Ni-decorated Σ5 (210)[001] symmetric tilt GB in face-centred cubic Rh, substituted for Rh, areal solute concentration 1.24 atoms/nm² / DFT-r2SCAN (remark: the functionals differ on the solute's moment) / moment on the Ni solute atom: 0.77 Bohr magnetons